Formula & Symmetry & System & Theory & Remark & Result \\
\hline
C$_3$STi$_4$ & P6$_3$/mmc, No. 194 & fluorine replacing carbon (site 2 of 2), 16.7% F & vdW-DF3-opt2 & - & density of states within about 0.4 eV of the Fermi level 0.434 states/eV per atom \\
B$_2$Nb$_4$PSn & P$\bar{6}$m2, No. 187 & neutral native tin interstitial, 32-atom cell & SOGGA & - & density of states within about 0.4 eV of the Fermi level 0.441 states/eV per atom \\
Ag$_5$Pt$_7$ & C2/m, No. 12 & neutral platinum-site vacancy (next to 6 Ag and 6 Pt), 36-atom cell & PBEsol & - & density of states within about 0.4 eV of the Fermi level 0.721 states/eV per atom \\
FeO$_3$Pt & Cmmm, No. 65 & - & vdW-DF & doubtful & density of states within about 0.4 eV of the Fermi level 0.520 states/eV per atom; spin polarisation near the Fermi level -83.01 % \\
W5Ge4Si6 & I4mm & - & r2SCAN & - & density of states within about 0.4 eV of the Fermi level 0.148 states/eV per atom \\
Ni$_2$P$_2$Sc & P$\bar{3}$m1, No. 164 & zirconium replacing scandium, 1 in 6 & PBEsol & - & density of states within about 0.4 eV of the Fermi level 0.686 states/eV per atom \\
AlNb$_2$W$_{12}$ & I4/m, No. 87 & - & r2SCAN & - & density of states within about 0.4 eV of the Fermi level 0.551 states/eV per atom; energy of mixing from AlW4 and NbW4 in the I4/m structure 26.80 meV/atom \\
YSi3 & I4/mmm & - & HSE06 & - & density of states within about 0.4 eV of the Fermi level 0.297 states/eV per atom \\
CaNi$_3$O$_4$ & Pm$\bar{3}$n, No. 223 & - & MS-B86bl & - & density of states within about 0.4 eV of the Fermi level 0.302 states/eV per atom \\
Ir$_3$Rh$_2$ & I4/mmm, No. 139 & neutral iridium-site vacancy (next to 4 Ir and 8 Rh), 25-atom cell & optB88-vdW & - & density of states within about 0.4 eV of the Fermi level 1.091 states/eV per atom \\
B$_4$Y & P4/mbm, No. 127 & oxygen replacing boron (site 1 of 3), 1 in 32 & HSE12s & - & density of states within about 0.4 eV of the Fermi level 0.122 states/eV per atom \\
K$_3$O$_9$Ta$_2$Ti & P$\bar{3}$m1, No. 164 & neutral tantalum-site vacancy, 30-atom cell & HSE06 & doubtful: the cell, or its vacuum, may be too small for this result & density of states within about 0.4 eV of the Fermi level 0.260 states/eV per atom \\
HgSb$_2$ & P$\bar{3}$m1, No. 164 & bismuth replacing antimony, 16.7% Bi & r2SCAN & - & density of states within about 0.4 eV of the Fermi level 0.326 states/eV per atom \\
O$_6$SnV$_2$ & P$\bar{3}$1m, No. 162 & - & r2SCAN & - & density of states within about 0.4 eV of the Fermi level 0.418 states/eV per atom; spin polarisation near the Fermi level 99.21 %; largest spin moment on one atom 0.876 μB \\
CS$_4$Se$_3$Y$_8$ & R$\bar{3}$m, No. 166 & neutral sulfur-site vacancy (site 2 of 2), 32-atom cell & MS0 & - & density of states within about 0.4 eV of the Fermi level 0.363 states/eV per atom \\
C$_2$Ge$_2$Si$_3$Sn & Pm, No. 6 & - & LDA & - & density of states within about 0.4 eV of the Fermi level 0.079 states/eV per atom \\
Ag$_2$Al$_4$MoNb & Pmm2, No. 25 & - & HSE12 & - & density of states within about 0.4 eV of the Fermi level 0.465 states/eV per atom \\
AlB$_2$N$_2$P & P3m1, No. 156 & carbon replacing phosphorus (3-fold site), 25% C & TASK & - & density of states within about 0.4 eV of the Fermi level 0.066 states/eV per atom \\
MoNbRu$_6$ & P4/mmm, No. 123 & zirconium replacing niobium, 1 in 4 & r²SCAN+SOC & - & density of states within about 0.4 eV of the Fermi level 1.034 states/eV per atom \\
Ge$_2$LaMgPt & I$\bar{4}$m2, No. 119 & - & HSEsol & - & density of states within about 0.4 eV of the Fermi level 0.204 states/eV per atom \\
BGaRu$_2$ & C2/c, No. 15 & platinum replacing ruthenium, 1 in 12 & r²SCAN+SOC & - & density of states within about 0.4 eV of the Fermi level 0.431 states/eV per atom \\
In$_2$Mg$_6$Rh & P31m, No. 157 & - & r²SCAN+SOC & doubtful & density of states within about 0.4 eV of the Fermi level 0.353 states/eV per atom \\
CdSTe$_2$Zn$_2$ & C222, No. 21 & - & optPBE-vdW & - & density of states within about 0.4 eV of the Fermi level 0.052 states/eV per atom \\
YSc2Rh3 & P4/mmm & neutral Rh vacancy (13-fold site), 24-atom cell & r2SCAN & - & density of states within about 0.4 eV of the Fermi level 0.483 states/eV per atom \\
N$_2$WZr & P$\bar{6}$m2, No. 187 & neutral native tungsten interstitial, 32-atom cell & HSE06 & - & density of states within about 0.4 eV of the Fermi level 0.297 states/eV per atom \\
AsNb$_6$PS$_{12}$ & Pm, No. 6 & - & MVS & - & density of states within about 0.4 eV of the Fermi level 0.426 states/eV per atom \\
Hf$_3$N$_8$Sc$_4$Ta & R$\bar{3}$m, No. 166 & zirconium replacing hafnium, 1 in 6 & PBEsol & - & density of states within about 0.4 eV of the Fermi level 0.257 states/eV per atom \\
BaCu$_4$FeLa$_4$O$_{13}$ & P4/m, No. 83 & - & PBEsol & - & density of states within about 0.4 eV of the Fermi level 0.279 states/eV per atom; spin polarisation near the Fermi level -34.81 %; largest spin moment on one atom 2.687 μB \\
BCaFe & P4/nmm, No. 129 & neutral native boron interstitial, 24-atom cell & SCAN+rVV10 & - & density of states within about 0.4 eV of the Fermi level 0.522 states/eV per atom; spin polarisation near the Fermi level -33.49 %; net spin moment of the cell 11.28 μB; largest spin moment on one atom 1.768 μB \\
As$_2$SbSe$_6$ & C2/c, No. 15 & - & HSE06 & - & density of states within about 0.4 eV of the Fermi level 0.258 states/eV per atom \\
Pt$_2$SSe$_3$ & P3m1, No. 156 & neutral native sulfur interstitial, 24-atom cell & rev-vdW-DF2 & - & density of states within about 0.4 eV of the Fermi level 0.254 states/eV per atom \\
ZrPd2Si2 & Cmc21 & neutral Zr vacancy, 30-atom cell & rev-vdW-DF2 & - & density of states within about 0.4 eV of the Fermi level 0.435 states/eV per atom \\